DFT results

1. AgAl3 (Pmmn), (001) surface, 11.1 Å film: PET-OMAD-S (machine-learned potential) surface formation energy 1.1 J m⁻²
2. Zr4N5 (I4/m), (100) surface, 14.4 Å film: PBEsol surface formation energy 1.5 J m⁻²
3. La2Pd6B (R-3m), (0001) surface, 5.1 Å film: r2SCAN surface formation energy 0.9 J m⁻²
4. PtSeTe (010) (P21/m), 9.8 Å thick film: r2SCAN (remark: doubtful: it includes the strain energy of another functional's geometry) surface formation energy 0.9 J m⁻²
5. half-Heusler ThRhSb (110), 11.7 Å thick film: MACE-MPA-0 (machine-learned potential) surface formation energy 1.1 J m⁻²
6. plutonium trichloride (PuCl3) (P63/m), (0001) face, 8.3 Å thick film: PBEsol surface formation energy 0.2 J m⁻²
7. Ni3AuSn6 (R-3m), (11-20) surface, 8.5 Å film: PBEsol surface formation energy 0.9 J m⁻²
8. AuSnAs (11-20) (P3m1), 5.9 Å thick film: optB88-vdW (remark: doubtful: it includes the strain energy of another functional's geometry) surface formation energy 0.6 J m⁻²
9. WCr (110) (Pm-3m), 4.2 Å thick film: PBEsol surface formation energy 3.4 J m⁻²
10. NiAgF2 (R-3m), (11-20) surface, 5.8 Å film: HSE06 (remark: doubtful: it includes the strain energy of another functional's geometry) surface formation energy 0.7 J m⁻²
11. CaRh2B2 (Fddd), (010) surface, 6.9 Å film: PBEsol surface formation energy 1.9 J m⁻²
12. Ba8Sr6Ir (11-20) (R-3), 11.4 Å thick film: HSE06 (remark: doubtful: it includes the strain energy of another functional's geometry) surface formation energy 0.3 J m⁻²
13. GaAl3P2Sb2 (010) (Cm), 8.2 Å thick film: SevenNet-l3i5+D3(BJ) (machine-learned potential) surface formation energy 0.8 J m⁻²
14. Sc3VRu4 (110) (P4/mmm), 6.6 Å thick film: PET-OMat-S (machine-learned potential) surface formation energy 1.9 J m⁻²
15. LaPtGa2 (100) (Cmcm), 8.7 Å thick film: HSE06 (remark: doubtful: it includes the strain energy of another functional's geometry) surface formation energy 1.2 J m⁻²
16. Ti6Sn2O (Fm-3m), (111) surface, 9.5 Å film: HSE06 (remark: doubtful: it includes the strain energy of another functional's geometry) surface formation energy 1.7 J m⁻²
17. BaSr3Sb2O (100) (I4mm), 12.4 Å thick film: r²SCAN+D4 (remark: doubtful: it includes the strain energy of another functional's geometry) surface formation energy 0.9 J m⁻²
18. AlBNP (11-20) (P3m1), 9.5 Å thick film: r2SCAN surface formation energy 1.4 J m⁻²
19. Au3InAl (P21/m), (001) surface, 16.1 Å film: LDA (remark: doubtful: it includes the strain energy of another functional's geometry) surface formation energy 1.1 J m⁻²
20. RhPdO2 delafossite (10-10), 5.2 Å thick film: r2SCAN surface formation energy 1.8 J m⁻²
21. SrIn2Bi (100) (Pmmn), 7.3 Å thick film: vdW-DF2 (remark: doubtful: it includes the strain energy of another functional's geometry) surface formation energy 0.3 J m⁻²
22. tetragonal SFRO (100), 8.3 Å thick film: PET-OMat-S (machine-learned potential) surface formation energy 0.9 J m⁻²
23. Al2BAs3 (010) (Imm2), 11.4 Å thick film: r2SCAN surface formation energy 1.1 J m⁻²
24. Ta2W (10-11) (P-3m1), 9.2 Å thick film: r²SCAN+SOC surface formation energy 3.5 J m⁻²